DFT results

DFT (r2SCAN) gives GaTaRh₂ (I4/mmm, no. 139) a magnetic moment per atom of 0.00 μB/atom.
DFT (r2SCAN) predicts that Sr5Ga2 (C2/c) has a magnetic moment per atom of 0.00 μB/atom.
r2SCAN+rVV10 predicts that Al₂C₃N₆ (R3̄c, no. 167) has a magnetic moment per atom of 0.00 μB/atom.
OFR2 gives CuCo₂Ge₂ (P6̄m2, no. 187) (remark: the magnetic order is undecided) a magnetic moment per atom of 0.00 μB/atom.